DFT results

Li2Pd2Ge (space group Immm), no spin by DFT-r2SCAN → computed electronic band gap 0.00 eV